{"compound": "fcc Ir(111)/H/fcc Ir(111) junction with 12.1 H atoms per nm²", "system": "lower layer first, close-packed directions parallel, aligned electrodes", "method": "DFT-r2SCAN", "remark": "an idealized interface", "net Bader charge per area of the H [e/nm²]": -1.2}
{"compound": "H at 6.9 atoms per nm² sandwiched by CsCl-type NiAl(110) on either side", "system": "sequence from the lowest layer up, close-packed atomic rows parallel to each other", "method": "DFT-r2SCAN", "remark": "an idealized interface; a lower structure may exist", "net Bader charge per area of the H [e/nm²]": -3.6}